{"formula": "orthorhombic TiSn₃O₈", "sg": "C222", "xc": "DFT-PBE", "energy of formation [eV per atom]": -1.91}